KAgS2 [C2/c] | HSE06 | theoretical least direct gap 2.47 eV | theoretical band gap with spin-orbit coupling 2.21 eV
RbCuCdSe2 [Cmme] | r2SCAN+rVV10 | theoretical least direct gap 2.10 eV
BaMgS2 [Pnma] | HSE06 | theoretical least direct gap 3.32 eV | theoretical band gap with spin-orbit coupling 3.31 eV
CsNa3Pb4Br12 [Im-3] | r2SCAN+rVV10 | theoretical least direct gap 2.85 eV | theoretical band gap with spin-orbit coupling 1.71 eV
BaYAgTe3 [P21/m] | HSE06 | theoretical least direct gap 1.25 eV | theoretical band gap with spin-orbit coupling 1.02 eV | theoretical least direct gap with spin-orbit coupling 1.06 eV
CsLiReCl6 [P312] | r2SCAN+rVV10 | theoretical least direct gap 2.06 eV | theoretical band gap with spin-orbit coupling 1.77 eV
Ni2FeNbO6 [R3] | HSE06 | theoretical least direct gap 3.54 eV
NiPtIrO6 [P-31c] | HSE06 | theoretical least direct gap 0.55 eV
Ga2SnF8 [P-3m1] | HSE06 | theoretical least direct gap 4.07 eV | theoretical band gap with spin-orbit coupling 3.86 eV | theoretical least direct gap with spin-orbit coupling 4.05 eV
CaIr4In2Ge4 [I-42m] | HSE06 | theoretical least direct gap 0.90 eV | theoretical band gap with spin-orbit coupling 0.20 eV | theoretical least direct gap with spin-orbit coupling 0.72 eV
L-SbOF [Pnma] | GW (G₀W₀@r2SCAN) | theoretical least direct gap 5.60 eV | quasiparticle weight at valence top 0.80 | quasiparticle weight at conduction bottom 0.83 | theoretical band gap with spin-orbit coupling 5.19 eV | theoretical least direct gap with spin-orbit coupling 5.58 eV
BiAlSe [P21/m] | HSE06 | theoretical least direct gap 1.13 eV | theoretical band gap with spin-orbit coupling 0.42 eV | theoretical least direct gap with spin-orbit coupling 0.54 eV